DFT results

compound	case	theory	remark	Gibbs free energy change from the isolated reactants to the second transition state (hydrogen transfer) at 25 °C [kJ mol⁻¹]
the aqueous cleavage of the Ge-O bond of Ge(OH)2F-OGe(OH)3 (a cluster model of GeO2) by water	3 further explicit waters, in pure water, associative path	LC-ωPBE-D3(BJ)/SMD//B3LYP-D4	this method missed its lab check; in ωB97M-V/SMD it lies below a neighboring minimum, so is no barrier from that side	0.7